Simulation summary

Crystal  System  Functional  Remark  Result
clean TiN(100) surface  reaction Ru(EtCp)2 → C14H17Ru* + H* (by C-H scission, on the surface's metal atoms; Ru(EtCp)2 = bis(ethylcyclopentadienyl)ruthenium) at a full inhibitor layer of p-toluidine (bound by toluidine → C7H8N* + ½ H2; 5.6 per nm²), supercell area 1.78 nm², p_gas = 10 Pa  transition-state theory on rev-vdW-DF2//r2SCAN+rVV10  not checked against measurements; a surface atom is drawn up, over an unknown barrier; from a constrained structure, not a true saddle; its electronic state is in doubt; with estimated vibrations  E_a(from adsorbed state, 250 °C) in the Arrhenius rate law 7.10 eV; log10 k_fwd (k_fwd in s⁻¹, adsorbed reactant) at 250 °C -55.0; log10 of the fraction of impinging molecules that react at 250 °C -69.4
clean (111) surface of copper  bis(ethylcyclopentadienyl)ruthenium adsorbed on a full inhibitor layer of isopropanol (bound by iPrOH → C3H7O* + ½ H2; 3.4 per nm²), less one molecule per cell,, supercell area of 1.48 nm²  r2SCAN+rVV10  -  d(H_ads–Cu_surf), shortest 2.51 Å; z(Ru, precursor) − z(top heavy atom, undisturbed layer) 1.2 Å; net molecular charge in the adsorbed state (Bader partitioning) -0.04 e
clean (0001) surface of cobalt  reaction Ru(PhEt)(Et-chd) → Ru(PhEt)* + Et-chd* (Ru(PhEt)(Et-chd) = (1-ethyl-1,4-cyclohexadiene)(ethylbenzene)ruthenium), supercell area 1.47 nm², p_gas = 10 Pa  transition-state theory on optB88-vdW//r2SCAN+rVV10  r2SCAN+rVV10 missed its lab check on sticking probabilities; from a constrained structure, not a true saddle; with estimated vibrations  log k_b (base 10, backward reaction, s⁻¹) at 250 °C -7.8; log10 of the fraction of impinging molecules that react at 250 °C 0.0
amorphous SiO2 with 4.1 OH per nm²  reaction O-[C3H9Si]* + NiCp2 → O-Ni(C5H5)* + [C3H9Si]C5H5 (NiCp2 = bis(cyclopentadienyl)nickel) at a full inhibitor layer of (dimethylamino)trimethylsilane (bound by SiMe3(NMe2) + H* → SiC3H9* + C2H7N; 2.8 per nm²), less one molecule per cell,, 1.45 nm² cell  optB88-vdW//r2SCAN+rVV10  not checked against measurements; includes a rearrangement of the surface; one patch of a glass that a learned potential made; the slab has a lower form  E(separated products) − E(separated reactants) 1.76 eV
clean (0001) surface of ruthenium  reaction [C6H15O3Si]* + HfCp2Me2 → Me* + [C6H15O3Si]Hf(C5H5)2Me* (HfCp2Me2 = bis(cyclopentadienyl)dimethylhafnium) at a full inhibitor layer of trimethoxy(propyl)silane (bound by Si(nPr)(OMe)3 → SiC6H15O3* + ½ H2; 1.9 per nm²), supercell area of 1.57 nm²  rev-vdW-DF2//r2SCAN+rVV10  not checked against measurements; an unconfirmed saddle  ΔE‡ relative to the separated reactants 0.87 eV; ΔE‡ (from the adsorbed state) 1.44 eV
bare Mo(110)  reaction Mo(CO)6 → Mo(CO)5* + CO* at a full inhibitor layer of hexanethiol (bound by HexSH → C6H13S* + ½ H2; 5.9 per nm²), 1.54 nm² cell  r2SCAN+rVV10  not checked against measurements; a structure isn't fully relaxed; the inhibitors move aside, over an unknown barrier; the top may be a constrained point on the way into the layer  ΔE‡ relative to the separated reactants 4.54 eV; change in transition-state energy on inhibition, inhibited minus uninhibited, most favourable site on each surface 9.85 eV
amorphous HfO2 surface bearing 6.7 OH groups per nm²  reaction O-H* + HfCp(NMe2)3 → O-Hf(C5H5)(NMe2)2* + HNMe2 (HfCp(NMe2)3 = (cyclopentadienyl)tris(dimethylamido)hafnium) at a full inhibitor layer of octylphosphonic acid (bound by OctPO3H2 + OH* → PC8H17O3* + H* + H2O; 5.0 per nm²), less one molecule per cell,, supercell area 1.19 nm², p_gas = 10 Pa  transition-state theory on rev-vdW-DF2//r2SCAN+rVV10  not checked against measurements; from a constrained structure, not a true saddle; one patch of a glass that a learned potential made; the reference layer relaxed to a lower form; with estimated vibrations  log10 k_fwd (k_fwd in s⁻¹, adsorbed reactant) at 250 °C -68.2
Si(100)-(2×1), with one H on each dimer atom, carrying the product of Mo(cht)(CO)3 → Mo(cht)(CO)2* + CO  reaction Mo(cht)(CO)2* + H2 → Mo(cht)(CO)(H2)* + CO, 1.18 nm² cell, gas at 10 Pa  transition-state theory on r2SCAN+rVV10  not checked against measurements; the saddle may be that of another motion; with estimated vibrations  log10 of the net turnover frequency in s⁻¹ at 150 °C, neglecting competing reactions -16.0; log10 of the net turnover frequency in s⁻¹ at 250 °C, neglecting competing reactions -11.9; log10 of the net turnover frequency in s⁻¹ at 350 °C, neglecting competing reactions -9.1; log10 of the net turnover frequency in s⁻¹ at 450 °C, neglecting competing reactions -7.0
native oxide of molybdenum, modeled as amorphous MoO3 with 4.1 OH per nm²  reaction [C4H9O3P]H* + Ru(EtCp)2 → [C4H9O3P]Ru(EtCp)* + EtCpH (Ru(EtCp)2 = bis(ethylcyclopentadienyl)ruthenium) at a full inhibitor layer of butylphosphonic acid (bound by BuPO3H2 + OH* → PC4H10O3* + H2O; 3.4 per nm²), supercell area 1.46 nm², p_gas = 10 Pa  transition-state theory on optB88-vdW//r2SCAN+rVV10  not checked against measurements; its electronic state is in doubt; may be too low, as electrons probably enter the slab's coarsely sampled conduction band; one patch of a glass that a learned potential made; with estimated vibrations  E_a(from adsorbed state, 250 °C) in the Arrhenius rate law 2.19 eV; log10 k_fwd (k_fwd in s⁻¹, adsorbed reactant) at 250 °C -7.3; log10 of the gross forward rate per site in s⁻¹ at 250 °C, not corrected for the reverse reaction -13.3
amorphous Al2O3 surface bearing 7.2 OH groups per nm²  reaction Mo(CO)6 → Mo(CO)5* + CO at a full inhibitor layer of trimethoxy(phenyl)silane (bound by SiPh(OMe)3 + H* → SiC8H11O2* + CH4O; 1.8 per nm²), supercell area of 1.11 nm²  rev-vdW-DF2//r2SCAN+rVV10  not checked against measurements; one patch of a glass that a learned potential made; the slab has a lower form  ΔE‡ relative to the separated reactants 1.55 eV; ΔE‡ (from the adsorbed state) 1.99 eV; reaction energy before product desorption, relative to the separated reactants 1.56 eV; E(separated products) − E(separated reactants) 1.06 eV
clean (110) surface of tungsten  reaction Hf(MeCp)2Me2 → Hf(MeCp)Me2* + MeCp* (Hf(MeCp)2Me2 = dimethylbis(methylcyclopentadienyl)hafnium) at a full inhibitor layer of butanethiol (bound by BuSH → C4H9S* + ½ H2; 6.1 per nm²), less one molecule per cell,, supercell area 1.48 nm², p_gas = 10 Pa  transition-state theory on r2SCAN+rVV10  not checked against measurements; from a constrained structure, not a true saddle; the final products' energy is unknown; the inhibitors move aside, over an unknown barrier; the reference layer relaxed to a lower form; with estimated vibrations  log10 of the net turnover frequency in s⁻¹ at 150 °C, neglecting competing reactions -68.9; log10 of the net turnover frequency in s⁻¹ at 250 °C, neglecting competing reactions -56.3; log10 of the net turnover frequency in s⁻¹ at 350 °C, neglecting competing reactions -47.8
disordered RuO2 layer on Ru(0001), with 3.8 OH per nm² (a model of ruthenium's native oxide), carrying the product of O-H* + Mo(NMe2)4 → O-Mo(NMe2)3* + HNMe2  H2 adsorbed, supercell area 1.57 nm², p_gas = 10 Pa  transition-state theory on rev-vdW-DF2//r2SCAN+rVV10  not checked against measurements; its electronic state is in doubt; one patch of a glass that a learned potential made; the precursor's own reaction is doubtful  log10(θ) at adsorption-desorption equilibrium for the intact molecule, 250 °C, reactions ignored -5.9
bare C54-TiSi2(001)  reaction Mo(PhEt)2 → C16H19Mo* + H* (by C-H scission; Mo(PhEt)2 = bis(ethylbenzene)molybdenum), 1.57 nm² cell  optB88-vdW//r2SCAN+rVV10  not checked against measurements; a structure isn't fully relaxed; the slab has a lower form  reaction energy before product desorption, relative to the separated reactants -3.04 eV
Si0.5Ge0.5(100)-(2×1), with one H on each dimer atom  reaction Ge-H* + Ru(EtCp)2 → Ge-Ru(EtCp)* + EtCpH (Ru(EtCp)2 = bis(ethylcyclopentadienyl)ruthenium), 1.22 nm² cell, gas at 10 Pa  transition-state theory on r2SCAN+rVV10  this method missed its lab check on sticking probabilities; one random arrangement of the alloy  E_a(from adsorbed state, 250 °C) in the Arrhenius rate law 1.89 eV; log₁₀ of the Arrhenius prefactor for the surface reaction starting from the adsorbed state, in s⁻¹, at 250 °C 12.7; log10 k_fwd (k_fwd in s⁻¹, adsorbed reactant) at 250 °C -5.5; log k_b (base 10, backward reaction, s⁻¹) at 250 °C 6.9; log10 of the fraction of impinging molecules that react at 250 °C -17.6
hydroxylated monoclinic ZrO2(-111), with 4.5 bridging OH per nm², carrying the product of Mo(PhEt)2 → Mo(PhEt)* + PhEt  H2 adsorbed, supercell area of 1.33 nm²  HSE06-D3(BJ)//r2SCAN+rVV10  not checked against measurements; the precursor's own reaction is doubtful  molecular ΔE_ads (negative for binding) -0.22 eV
amorphous WO3 with an OH density of 4.1 nm⁻², as a model of native W oxide  reaction O-H* + MoCl5 → O-MoCl4* + HCl at a full inhibitor layer of acetic acid (bound by AcOH + OH* → C2H3O2* + H2O; 3.4 per nm²), supercell area 1.46 nm², p_gas = 10 Pa  transition-state theory on rev-vdW-DF2//r2SCAN+rVV10  not checked against measurements; an unconfirmed saddle; may be too low, as electrons probably enter the slab's coarsely sampled conduction band; one patch of a glass that a learned potential made; with estimated vibrations  E_a(from adsorbed state, 400 °C) in the Arrhenius rate law 1.80 eV; log10 k_fwd (k_fwd in s⁻¹, adsorbed reactant) at 400 °C 0.7; log10 of the fraction of impinging molecules that react at 400 °C -11.2
4H-SiC(0001), with one H on each top Si atom  reaction Si-H* + HfCp(NMe2)3 → Si-NMe2* + HfH(C5H5)(NMe2)2 (HfCp(NMe2)3 = (cyclopentadienyl)tris(dimethylamido)hafnium), 0.98 nm² cell, gas at 10 Pa  transition-state theory on optB88-vdW//r2SCAN+rVV10  r2SCAN+rVV10 missed its lab check on sticking probabilities; on the hexagonally stacked one of this polytype's two terraces; with estimated vibrations  log10 of the net turnover frequency in s⁻¹ at 150 °C, neglecting competing reactions -30.7; log10 of the net turnover frequency in s⁻¹ at 250 °C, neglecting competing reactions -25.7; log10 of the net turnover frequency in s⁻¹ at 350 °C, neglecting competing reactions -22.2; log10 of the net turnover frequency in s⁻¹ at 450 °C, neglecting competing reactions -19.7